Calculated properties

- Rh thermal ALD on Rh(100) with Rh(C2H4)2(acac) as precursor and O3 as co-reactant, doses: 10 Pa for 2 s then 100 Pa for 10 s, with 5 s purges, acac: acetylacetonate: a mean-field microkinetic model on RPBE//rev-vdW-DF2 (worse than guessing on published processes) (remark: this model missed its lab check; the model has no sink for the precursor's carbon, so any that stays limits growth; saturation is unsure, as dense layers rebuild the surface; etching; that may be false, as this functional puts deposition too far uphill; the outcome rests on a by-product's vapour pressure, which is very unsure; etching may be this functional's error) net Rh growth per cycle at 400 °C -2.5 atoms/nm²